DFT results

* 1T-MnSe2 in P-3m1, (0001) biaxial strain, ε∥ = +2.25%, ε⊥ = 0: r²SCAN+rVV10 net spin moment 1.0 μ_B/atom [measured: MnSe2 (P-3m1): saturation moment per atom 1.3 μB (monolayer, film, approximate, MBE-grown on GaSe-seeded GaAs)]
* Ba2HfMnO6 in Fm-3m: WC (remark: not the ground state) net spin moment 0.3 μ_B/atom
* Cu2I4Ni in I-42m: PBEsol net spin moment 0.0 μ_B/atom
* Al2CoIr in Fm-3m, in the IrRhAl2 lattice: LDA net spin moment 0.0 μ_B/atom
* Gd3AlC in Pm-3m, -2.4% biaxial strain in the (001) plane: HSE06 net spin moment 4.2 μ_B/atom
* Al3CuTi2 in R-3m: SCAN+rVV10 net spin moment 0.3 μ_B/atom
* CuAu-I-type MnPd: HSEsol net spin moment 0.0 μ_B/atom
* Ti3Rh2Ag in P4/mmm: r²SCAN+SOC net spin moment 0.3 μ_B/atom
* CuCrO2 in Cmcm, at 3 GPa: HSE06 net spin moment 0.0 μ_B/atom
* L12 Ni3Pt in Pm-3m, +1.5% biaxial strain parallel to (001): r²SCAN+SOC net spin moment 0.7 μ_B/atom [measured: unstrained Ni3Pt (Cu3Au type, Pm-3m): saturation moment per atom 0.415 μB (0 K, ordered state)]
* MnNiPtSc in F-43m, in the ScMnRhPt lattice: PBEsol net spin moment 1.1 μ_B/atom
* RuCoPbO6 in P312: HSEsol net spin moment 0.3 μ_B/atom
* CuO6V2 in P-1, under uniaxial strain of +1% in the [001] direction: rev-vdW-DF2+U net spin moment 0.1 μ_B/atom
* Fe2GdSi2 in I4/mmm, in the LaFe2Si2 lattice: TM net spin moment 1.4 μ_B/atom
* AlFe2MoN in P4/mmm: LDA net spin moment 0.7 μ_B/atom
* MgTe4V2 in C2/m: rev-vdW-DF2 net spin moment 0.6 μ_B/atom